Simulation summary

RPBE//rev-vdW-DF2 run on reaction 1.085 W(s) + O3(g) → 0.06383 W17O47(s) (remark: not checked against measurements) finished: electronic reaction energy = -9.61 eV, reaction free energy with each gas at 1 bar (200 °C) = -8.60 eV, reaction free energy with each gas at 1 bar (300 °C) = -8.40 eV, reaction free energy with each gas at 1 bar (400 °C) = -8.21 eV
PBEsol on HSE06 geometries run on Si3N4/GaN structure with polar interfaces, N dangling bond (backed by two Si and one Ga) (charge -1; 1.3 Å into the amorphous Si3N4 from the interface at the Ga face (0001) of GaN; nearest its centre are N at 0.0 Å, Si at 1.7 Å and Si at 1.8 Å) in a stack (remark: atoms' shifts narrowly missed their lab check; one small model of the interface) finished: initial-state N 1s binding-energy shift caused by the defect (one atom 3.0 Å from the defect's centre) = -0.51 eV, initial-state N 1s binding-energy shift caused by the defect (one atom 3.1 Å from the defect's centre, the lower in value of 2 sorts there) = -0.68 eV, initial-state N 1s binding-energy shift caused by the defect (mean over 2 atoms 3.1 Å from the defect's centre, the higher in value of 2 sorts there) = -0.47 eV, initial-state N 1s binding-energy shift caused by the defect (one atom 3.2 Å from the defect's centre) = -0.44 eV, initial-state Ga 2p binding-energy shift caused by the defect (mean over 2 atoms 3.2 Å from the defect's centre) = -0.40 eV, initial-state Si 2p binding-energy shift caused by the defect (one atom 3.5 Å from the defect's centre) = -0.50 eV
optB88-vdW//rev-vdW-DF2 run on CH2 on the Al-terminated (110) surface of Al3Ti precovered with 12.1 C/nm², simulation cell of 1.4 nm² in the surface plane (remark: the same calculation in rev-vdW-DF2 missed its lab check on clean surfaces; the surface itself rearranges; the layer rearranges into a lower form than its reference; an adsorbed state may be short-lived; the search may have missed a lower arrangement of the layer; may include a further rebuilding of the surface) finished: formation energy (against CH4(g) and H2(g)) = -0.63 eV, change in adsorption energy from the clean surface (positive if weaker) = -1.40 eV
r2SCAN+rVV10 run on SiH3(NMe2) adsorbed on a free monolayer of MoSe2, molecular adsorption, coverage 0.66 nm⁻² (remark: not checked against measurements) finished: adsorption energy (negative if bound) = -0.45 eV
harmonic transition-state theory on RPBE//rev-vdW-DF2 run on reaction Ru(hfac)2(CO)2* → Ru(hfac)2(CO)* + CO* on Ru(0001) precovered with 5.0 O per nm², 1.59 nm² cell, hfac: hexafluoroacetylacetonate (remark: any barrier to entering the layer is left out; may be too fast, as any rise to the separated fragments isn't counted) finished: log10 of the reaction probability per collision from the gas (300 °C, if the layer doesn't block it) = -23.8
PBEsol ΔSCF on r2SCAN+rVV10 geometries run on clean Cu(111) surface, Cl atom (bonded to Al, and to Cu of the surface; one of 2 alike) of intact adsorbed AlMeCl2, surface coverage 1.14 nm⁻² (remark: its lab check passed, but had no case like this) finished: core-level Cl 2p3/2 binding energy (from the Fermi level, calibrated to one measured line) = 198.58 eV
PBEsol ΔSCF on r2SCAN+rVV10 geometries run on clean W(110) surface, C atom (in C4H10O2P; bonded to 3 H and C) of reacted BuPO3H2 (split into C4H10O2P (on W) and OH (on W)), surface coverage 0.67 nm⁻² (remark: its lab check passed, but had no case like this; other products may be lower) finished: core-level C 1s binding energy (from the Fermi level, calibrated to one measured line) = 284.57 eV
r2SCAN+rVV10 run on amorphous SiOCN with 11 at.% H (Si40O40N18C10H14 model), reaction Si-C + H2S → Si-SH + H-C of one molecule with one Si-C bond, at one 1.88 Å bond picked as typical, with the attacked Si bonded to 2 O, 1 N and 1 C, and the leaving C to 2 H and 2 Si at angles of 106°, 106° and 129° to the bond, with the molecule beside it, before it reacts (remark: the glass is a bond-switching model) finished: Bader charge of the attacked Si = 3.10 e, Bader charge of the leaving C = -1.48 e, Bader charge of the molecule's S = 0.09 e, Bader charge of the transferred H = -0.02 e
rev-vdW-DF2//r2SCAN+rVV10 run on otherwise clean Ge(001)-2×1, reaction BCl* → B* + Cl* (decomposition of an adsorbed fragment; the group's Cl moves to a surface Ge atom that is bonded to its site) bridging neighbouring atoms of two dimers in one row (Ge and Ge), 2.56 nm² cell (remark: r2SCAN+rVV10 missed its lab check on barriers; the reference surface relaxed to a lower form; the surface rearranged as it relaxed) finished: activation barrier = 1.40 eV, reverse barrier = 0.79 eV
DD-PBE0 on HSE06 geometries run on baddeleyite-type hafnium oxide, Ca dopant on a Hf site neighboring a Sn dopant on a Hf site (CaHf–SnHf), charge -1, spin 1/2, about C1 symmetry, nucleus: Hf with 7 O at 1.98 to 2.32 Å, 2.09 Å from the atom with the most spin (remark: this charge is never the stable one; the isotropic part lacks core polarization) finished: isotropic ¹⁷⁷Hf hyperfine coupling a = -23.4 MHz, axial ¹⁷⁷Hf hyperfine coupling b (A∥ = a + 2b) = 0.93 MHz
PBEsol on HSE06 geometries run on β-silicon nitride (space group P63/m, hexagonal), Ge dopant on a Si site neighboring a Hf dopant on a Si site (GeSi–HfSi), charge -1, spin 1/2, about C1 symmetry, nucleus: N with 3 Si at 1.72 to 1.76 Å, 3.18 Å from the atom with the most spin (remark: this charge is never the stable one) finished: isotropic ¹⁴N hyperfine coupling a = 32.2 MHz, axial ¹⁴N hyperfine coupling b (A∥ = a + 2b) = 1.74 MHz, quadrupole coupling eQVzz/h of ¹⁴N = -1.94 MHz, net spin on the atom (in its Voronoi cell) = 0.062 electrons
HSE06 on r2SCAN+rVV10 geometries run on single layer of SnS-type SnSiSSe with Si and Se in the upper sublayer and Sn and S in the lower sublayer, relaxed from a polar initial structure (remark: not checked against measurements; another form is lower than the polar one) finished: valence band maximum relative to the vacuum above (at 0.82 of the way from Γ to X) = -5.588 eV, conduction band minimum relative to the vacuum above (at 0.12 of the way from Y to S) = -4.167 eV
PBEsol run on V adatom/4H-SiC(0001):H (one H on each outermost Si) (remark: the same calculation in r2SCAN+rVV10 missed its lab check on barriers) finished: hopping diffusion barrier in the easiest direction = 0.353 eV
r2SCAN run on polar Pca2₁ HfO2 containing Sr on 6.25% of cation sites together with compensating O-site vacancies on 3.12% of O sites, on a (111) polar-phase template at -2% epitaxial strain, in its own energetically favored orientation, one Hf30Sr2O62 quasirandom configuration (remark: not checked against measurements) finished: shortest edge of the pseudocubic cell = 5.008 Å, middle edge of the pseudocubic cell = 5.090 Å, longest edge of the pseudocubic cell = 5.234 Å
ωB97M-V/SMD//B3LYP-D4 with no outer waters run on aqueous conversion of [Ce(C6H5O3)(H2O)6]²⁺ (dodecahedral, doublet, ligand bound by 1 carbonyl O and 1 phenolic O) to [Ce(C6H5O3)(H2O)7]²⁺ (dodecahedral, doublet, ligand bound by 1 phenolic O), balanced by liquid water; ligand, in any protonation state: maltolate (remark: not checked against measurements) finished: standard Gibbs energy change at 25 °C = 22.6 kJ/mol
RPBE//rev-vdW-DF2 run on reaction Al(CH3CH(CH2)CH3)(EtCp)* → Al(EtCp)* + CH3CH(CH2)CH3* on Al-terminated Ni2Al3(10-11) (remark: an adsorbate's ring lies on the surface, and has nearly left its metal) finished: activation barrier from the adsorbed reactant = 0.58 eV
r2SCAN run on amorphous oxide of In and Ga in the atomic ratio 1:2, O atom (bonded to 3 Ga; 2.37 Å from the defect) at an O vacancy holding one H (charge +1; as H on metal; the missing O was bonded to 3 Ga; nearest metals Ga at 1.9 Å, Ga at 2.3 Å, Ga at 2.7 Å, Ga at 2.9 Å and Ga at 2.9 Å) (remark: not checked against measurements; a learned potential made the glass; without the cell's charged background, about 0.2 eV higher per unit of positive charge; with the core hole its sign may differ) finished: initial-state O 1s binding-energy shift (relative to its element's mean in the defect-free film) = 0.62 eV, initial-state O 1s binding-energy shift (relative to the same atom without the defect) = 0.38 eV
RPBE ΔSCF on r2SCAN+rVV10 geometries run on (111) surface of TiN with a full NH overlayer where the next nitrogen layer would lie, C atom (bonded to 3 F and C; C-F 1.35 to 1.36 Å, C-C 1.49 Å) of intact adsorbed hexafluoroacetylacetone (enol), surface coverage 1.08 nm⁻² (remark: not checked against measurements; an idealized termination; a bond of the surface opens) finished: core-level C 1s binding-energy shift (relative to C bonded to 3 F and C in gaseous Hhfac, 1.34, 1.34, 1.34 and 1.52 Å from its heavy neighbours, after adding the adsorbate-free surface's work function) = -4.59 eV
PBEsol run on cobalt incorporated on the aluminum sublattice at the Σ5 (210) symmetric tilt grain boundary about [001] in CsCl-type NiAl, 2.73 at/nm² of solute (remark: the functionals differ on the solute's moment) finished: magnetic moment of the Co solute = 0.98 μB
r2SCAN+rVV10 with HSE06 band edges + a hydrogenic model with r2SCAN's band mass run on ordered AlSb0.75As0.25 (space group P-43m, cubic), Si dopant on an As site (SiAs), ordered alloy (remark: spin-orbit coupling matters here, and is left out; this method missed its lab check) finished: transition level above valence band (0/-1) = 0.06 eV, transition level below conduction band (0/-1) = 1.36 eV
r2SCAN run on Al3Hf (space group I4/mmm), free-standing 0.94 nm thick (112) film, D022 structure, 4 atomic layers (remark: not checked against measurements) finished: excess energy over the bulk crystal (0 K) = 0.366 eV/atom, excess energy per nominal surface area (0 K) = 1.62 J/m²
harmonic transition-state theory on optB88-vdW//rev-vdW-DF2 run on reaction Ti(cyclo[CCHCHCHCHCH])(C6H6)* → Ti(C6H6)* + cyclo[CCHCHCHCHCH]* on Si-terminated TiSi(210) (axes b < c < a) (remark: the same calculation in rev-vdW-DF2 missed its lab check on barriers; an adsorbate's ring lies on the surface, and has nearly left its metal; the saddle has no imaginary mode on a rigid slab) finished: log10 of the forward rate constant in s⁻¹ (200 °C) = 8.7, log10 of the forward rate constant in s⁻¹ (300 °C) = 9.4, log10 of the forward rate constant in s⁻¹ (400 °C) = 9.8
r2SCAN+rVV10 run on Sr-Sn co-doped wurtzite GaN with 16.7% Sr and 16.7% Sn on the cation sites, relaxed lattice parameters and positions (zero stress), one Ga32Sr8Sn8N48 SQS, no configurational averaging finished: density = 5.945 g/cm³
RPBE on rescaled r2SCAN geometries run on titanium silicon carbide (space group P63/mmc, hexagonal) finished: formation energy = -0.85 eV/atom